First-principles data

single Pb atom on freestanding pristine monolayer NbS2 in the 1H phase was studied in r2SCAN+rVV10 on rev-vdW-DF2 geometries (remark: not checked against measurements; noisy, as this method makes the sheet falsely magnetic), where its out-of-plane migration barrier through the layer from the landing site equals 6.15 eV.

Within PBEsol on HSE06 geometries, Al at the Ga position adjacent to a missing Zn atom in Ga1 In1 O4 Zn1 (space group P2/m) (Ga and Zn ordered in rows, charge -1, spin 1/2, about C1 symmetry, nucleus: Ga with 5 O at 1.87 to 2.15 Å, 1.9 Å from the atom with the most spin) (remark: this charge is never the stable one) is found to have a ⁶⁹Ga quadrupolar coupling constant CQ of -8.00 MHz and a spin density integrated over the atom's Voronoi cell of -0.005 electrons.

Within ωB97M-V//ωB97X-D3(BJ), the reactant complex of the gas-phase reaction Mo(MeCp)(CO)2(NO) + Si(OH)4 → Mo(OSi(OH)3)(CO)2(NO) + MeCpH (singlet; second reactant: a molecular model of a silanol, in a model with no Si-H; surface modeled: silica; MeCpH: 1-methylcyclopentadiene) (remark: not checked against measurements) is found to have a H(298 K) − ΣH(free reactants, 298 K) of -29.9 kJ/mol.

gaseous Mo(MeCp)(CO)2 (name: dicarbonyl(methylcyclopentadienyl)molybdenum) was studied in ωB97M-V//ωB97X-D3(BJ) (remark: a ground state's spin is unsure), where its adiabatic ionisation potential (AIP) equals 6.68 eV.